First-principles data

HSE06 gives Au5Pd3Pt4 (space group Cm, #8) (remark: doubtful) a ΔE_mix vs. P-3m1 PtPd2 and P-3m1 PtAu2 of -40.17 meV per atom.
PBEsol gives Au3PdPt2 (space group P-3m1, #164) (remark: doubtful) a ΔE_mix vs. P-3m1 PtPd2 and P-3m1 PtAu2 of -23.66 meV per atom.